Computed values

crystal	case	theory	remark	result
bare RuAl(110) surface	ordered monolayer of the alkyne C10H18 (R-C≡CH → RCC* + ½ H2, R = octyl), areal density 3.99 nm⁻², 1-molecule supercell	r²SCAN+rVV10 on rev-vdW-DF2 geometries	this kind of calculation missed its lab check; r2SCAN+rVV10's magnetism here may be an artefact; such changes were mostly too negative	ΔΦ -0.78 eV
unmodified ZrO2(-111) in the monoclinic phase	ordered monolayer of the alcohol C10H5F17O (R-OH → RO* + H*, R = 1H,1H,2H,2H-perfluorodecyl, H* on a surface anion), areal density 2.25 nm⁻², 1-molecule supercell	r²SCAN+rVV10 on rev-vdW-DF2 geometries	this kind of calculation missed its lab check; such changes were mostly too negative	work function change upon coating (vacuum level shift, no band bending) -1.00 eV
bare Ta(110)	ordered monolayer of the alkyne C8H6 (R-C≡CH → RCC* + ½ H2, R = phenyl), 3.72 molecules per nm², 2 per cell	optB88-vdW on rev-vdW-DF2 geometries	this kind of calculation missed its lab check; such changes were mostly too negative; noisy by about 0.05 eV	ΔΦ -0.79 eV
pristine Ni(111)	ordered monolayer of the carboxylic acid C11H5F17O2 (R-COOH → RCOO* + ½ H2, R = 1H,1H,2H,2H-perfluorodecyl), areal density 2.75 nm⁻², 1-molecule supercell	optB88-vdW on rev-vdW-DF2 geometries	this kind of calculation missed its lab check; such changes were mostly too negative; noisy by about 0.05 eV	ΔΦ 0.40 eV
clean α-Al2O3(0001) surface	ordered monolayer of the phosphonic acid C6H2F5O3P (R-PO(OH)2 → RPO3H* + H*, R = pentafluorophenyl, H* on a surface anion), areal density 3.41 nm⁻², 2-molecule supercell	optB88-vdW on rev-vdW-DF2 geometries	this kind of calculation missed its lab check; such changes were mostly too negative; protons moved, so the layer isn't quite the equation's product; includes a rearrangement of the surface	work function change upon coating (vacuum level shift, no band bending) 1.32 eV
clean rutile SnO2 (110) surface	ordered monolayer of the thiol C11H24S (R-SH → RS* + H*, R = undecyl, H* on a surface anion), areal density 4.66 nm⁻², 2-molecule supercell	rev-vdW-DF2	this kind of calculation missed its lab check; sensitive to the slab's thickness; such changes were mostly too negative; may be far off, as the layer closes the slab's gap	work function change upon coating (vacuum level shift, no band bending) -2.57 eV
bare Pt(111)	ordered monolayer of the carboxylic acid C12H25NO2 (R-COOH → RCOO* + ½ H2, R = 11-aminoundecyl), 3.75 molecules per nm², 1 per cell	optB88-vdW on rev-vdW-DF2 geometries	this kind of calculation missed its lab check; such changes were mostly too negative; noisy by about 0.05 eV	ΔΦ -2.81 eV
pristine Ir(111)	ordered monolayer of the carboxylic acid C13H23F3O2 (R-COOH → RCOO* + ½ H2, R = 12,12,12-trifluorododecyl), areal density 3.93 nm⁻², 1-molecule supercell	r²SCAN+rVV10 on rev-vdW-DF2 geometries	this kind of calculation missed its lab check; such changes were mostly too negative	ΔΦ -0.81 eV
pristine Rh(111)	ordered monolayer of the phosphonic acid C18H39O3P (R-PO(OH)2 → RPO3* + H2, R = octadecyl), areal density 3.22 nm⁻², 1-molecule supercell	rev-vdW-DF2	this kind of calculation missed its lab check; such changes were mostly too negative	ΔΦ -0.83 eV
pristine Al(111)	ordered monolayer of the carboxylic acid C13H10O2 (R-COOH → RCOO* + ½ H2, R = biphenyl-4-yl), areal density 4.15 nm⁻², 2-molecule supercell	r²SCAN+rVV10 on rev-vdW-DF2 geometries	this kind of calculation missed its lab check; such changes were mostly too negative; a thicker slab binds a little more weakly	ΔΦ -1.64 eV
bare AlN(10-10) surface	ordered monolayer of the amine C8H19N (R-NH2 → RNH2*, R = octyl), areal density 3.24 nm⁻², 1-molecule supercell	optB88-vdW on rev-vdW-DF2 geometries	this kind of calculation missed its lab check; such changes were mostly too negative; protons moved, so the layer isn't quite the equation's product	work function change upon coating (vacuum level shift, no band bending) -0.34 eV
clean rutile TiO2 (110) surface	ordered monolayer of the alcohol C12H26O (R-OH → RO* + H*, R = dodecyl, H* on a surface anion), areal density 2.61 nm⁻², 1-molecule supercell	r²SCAN+rVV10 on rev-vdW-DF2 geometries	this kind of calculation missed its lab check; sensitive to the slab's thickness; such changes were mostly too negative	work function change upon coating (vacuum level shift, no band bending) -1.28 eV
pristine Ru(0001)	ordered monolayer of the phosphonic acid C18H39O3P (R-PO(OH)2 → RPO3* + H2, R = octadecyl), areal density 3.97 nm⁻², 1-molecule supercell	optB88-vdW on rev-vdW-DF2 geometries	this kind of calculation missed its lab check; such changes were mostly too negative; noisy by about 0.05 eV	ΔΦ -1.08 eV
bare GaN(10-10) surface	ordered monolayer of the phosphonic acid C8H19O3P (R-PO(OH)2 → RPO3H* + H*, R = octyl, H* on a surface anion), areal density 3.04 nm⁻², 1-molecule supercell	optB88-vdW on rev-vdW-DF2 geometries	this kind of calculation missed its lab check; such changes were mostly too negative; protons moved, so the layer isn't quite the equation's product	work function change upon coating (vacuum level shift, no band bending) 0.50 eV